Computed values

Compound, Case, Theory, Remark, Formation energy of the -1 charge state [eV]
In on Si's site near the interface of pseudomorphic Si0.75Ge0.25 on Si(001), "2.1 Å into the Si0.75Ge0.25 from interface 1, at a site bonded to 4 Si, Fermi level at the VBM of Si0.75Ge0.25, against tetragonal In and Si", HSE06, one site in one model; a hybrid's energy for a metal is a doubtful reference; not checked against measurements, 1.67